Computed values

1. Ir(111) with a (2×2) O adlayer at quarter-monolayer coverage in fcc hollows, band of the bend of OH bonded to two Ir (mixed with the skeletal bend at CH bonded to two C and Ru; the lower in wavenumber of 2 such; one mode per cell) at the reacting site after the step Ru(EtCp)2 → C14H17Ru* + H* (Ru(EtCp)2 dissociates at a C-H bond of an ethyl's CH3), 1.0 nm² cell: PBEsol (remark: not checked against measurements; the product may have lower forms) infrared intensity I⊥ (per cell, field perpendicular to the surface plane) 0.3 km/mol
2. α-cristobalite SiO₂(101) with a single-silanol density of 4.9 nm⁻², band of the O-H stretch of weakly hydrogen-bonded OH bonded to Si (the lower in wavenumber of 2 such; one mode per cell) at the reacting site before the step Mg-O-H* + Hf(NMe2)4 → Mg-O-Hf(NMe2)3* + HNMe2 (earlier: MgCp2 binds at O-H and loses Cp as CpH, then H2O replaces the grafted group's Cp with OH, releasing CpH), 1.6 nm² cell: r²SCAN+rVV10 (remark: not checked against measurements; other bonds also changed, which the equation doesn't show) infrared intensity I⊥ (per cell, field perpendicular to the surface plane) 0.3 km/mol